bare Ru(0001), band of the C-O stretch of O bonded to C and Ru (the lower in wavenumber of 2 such; one mode per cell) at the reacting site before the step W(CO)5* → W(CO)4* + CO* (earlier: W(CO)6 dissociates at its bond to CO), 1.0 nm² cell by r2SCAN+rVV10 (remark: not checked against measurements) → infrared intensity (per cell, field normal to the surface) 2.8 km/mol
gaseous ScH(tBu)2, name: bis(tert-butyl)hydridoscandium by ωB97X-D3(BJ) → Sc-H distance (center to ligand) 1.871 Å, shortest Sc-C distance (center to ligand) 2.133 Å, longest Sc-C distance (center to ligand) 2.156 Å, C-Sc-C angle 119 degrees, smallest C-Sc-H angle 119 degrees, largest C-Sc-H angle 122 degrees
Lu₇Pd₂Te₂ (Imm2, no. 44), geometry optimized at the r²SCAN level, axis convention a < c < b by PBEsol + Boltzmann transport with a constant mean free path (remark: the same calculation in r2SCAN missed its lab check; so anisotropic that a polycrystal's value can lie far from the mean) → ordinary weak-field Hall coefficient at 295 K (negative if electron-like) (field along a) 4.26 ×10⁻¹⁰ m³/C, ordinary weak-field Hall coefficient at 295 K (negative if electron-like) (field along b) -4.73 ×10⁻¹⁰ m³/C, ordinary weak-field Hall coefficient at 295 K (negative if electron-like) (field along c) -6.97 ×10⁻¹⁰ m³/C, ordinary weak-field Hall coefficient at 295 K (negative if electron-like) (averaged over directions) -2.48 ×10⁻¹⁰ m³/C
Si(100)-(2×1):H with one H bonded to each Si of every dimer, band of the rock of CH3 bonded to C (mixed with the skeletal bend at Mo bonded to three N and Si; skeletal bend at C bonded to three C and N; the 4th highest in wavenumber of 5 such; one mode per cell) at the reacting site after the step Si-H* + Mo(NtBu)2(NMe2)2 → Si-Mo(NtBu)2(NMe2)* + HNMe2, A_cell = 1.2 nm² by DFT (PBEsol) (remark: not checked against measurements; the product may have lower forms; rough, from few k-points) → infrared intensity (per cell, summed over both in-plane directions) 0.2 km/mol
crystalline SiGe (F-43m) containing 6.25 S_Si impurities per hundred Si sites (1.5×10²¹ cm⁻³), ordered alloy, periodic neutral dopants on -43m-symmetry sites, pristine r2SCAN cell, no SOC by TASK on r2SCAN geometries (remark: not checked against measurements) → calculated band gap of the undoped host 1.105 eV
hydroxylated α-cristobalite SiO₂(101) with 4.9 single silanols per nm², reaction O-SiH(NMe2)2* + NH3 → O-SiH(NH2)(NMe2)* + HNMe2 (co-reactant's ligand exchange; following O-H* + SiH(NMe2)3 → O-SiH(NMe2)2* + HNMe2; the grafted Si is bonded to one O of the surface), lateral cell area of 1.63 nm² by ωB97M-V//r2SCAN+rVV10 with a CCSD(T) cluster correction (remark: r2SCAN+rVV10 missed its lab check on barriers; a higher saddle may lie on the way; the saddle covers only a later part of the step; the saddle covers only part of the step; the saddle may be that of another motion) → reverse barrier (largest rise from a minimum to a saddle) 0.58 eV
otherwise adsorbate-free Si(001)-(2×1), reaction F* + H* → HF(g) (recombinative desorption) at neighbouring atoms of two dimers in one row (Si-F and Ge-H), lateral cell size 2.36 nm² by r2SCAN+rVV10 (remark: the reference surface relaxed to a lower form) → F-H distance at the transition state (a bond that the reaction forms) 1.12 Å, Ge-H distance at the transition state (a bond that the reaction breaks) 2.00 Å, Si-F distance at the transition state (a bond that the reaction breaks) 1.90 Å, lower bound on the transition state's imaginary frequency 556 cm-1
amorphous HfO₂/amorphous In₂O₃ heterostructure, In atom (bonded to 5 O at 2.08 to 2.19 Å; 2.7 Å from the defect's centre; 3.5 Å into the amorphous In2O3 from the interface) at interstitial H (charge +1; 2.1 Å into the amorphous In2O3 from the interface) in a stack by r2SCAN ΔSCF on HSE06 geometries (remark: atoms' shifts narrowly missed their lab check; one small model of the interface) → core-level In 3d binding-energy shift (relative to the same atom without the defect) 0.39 eV
amorphous In-Zn oxide (In:Zn = 1:2), Zn atom (bonded to 4 O at 1.92 to 2.06 Å), defect-free, quenched sample 5 by r2SCAN meta-GGA (remark: such values missed their lab check; a learned potential made the glass) → quadrupole coupling C_Q of ⁶⁷Zn 21.2 MHz, field-gradient asymmetry η 0.55
amorphous phase of In-Ga-Zn-O with 1:4:1 cation stoichiometry, Ga atom (bonded to 4 O; 2.84 Å from the defect) at interstitial H (charge -1; as a hydroxyl; nearest metals Ga at 2.4 Å, Ga at 2.6 Å, Zn at 2.7 Å, Ga at 2.8 Å and In at 3.0 Å) by r2SCAN meta-GGA (remark: not checked against measurements; a learned potential made the glass; it may ionize in a larger cell; metals trap two of the electrons, and in HSE06 such forms are almost never as stable as charge +1; without the cell's charged background, about 0.2 eV higher per unit of positive charge; with the core hole its sign may differ) → initial-state Ga 1s binding-energy shift (relative to its element's mean in the defect-free film) -0.13 eV, initial-state Ga 1s binding-energy shift (relative to the same atom without the defect) -0.10 eV
MoC (P-6m2), Bi migration by the vacancy mechanism, on Mo's site, paired with a vacancy of Mo by RPBE on r2SCAN geometries (remark: the same calculation in r2SCAN missed its lab check) → activation energy of diffusion at a fixed vacancy concentration 2.10 eV
oxygen-vacancy–nitrogen complex near the interface of an amorphous ZrO₂ film on amorphous Al₂O₃, 0.1 Å deep in a-Al₂O₃, measured from interface 1 by HSE06 hybrid DFT (remark: one site in one model; the passivant doesn't stay bonded at the defect; its depth differs with its charge) → net spin moment (charge state +5) 0.00 μB, length of the N atom's shortest bond, to O (charge state +5) 1.235 Å, intrinsic atomic orbital (IAO) charge of the N atom (charge state +5) 0.39 e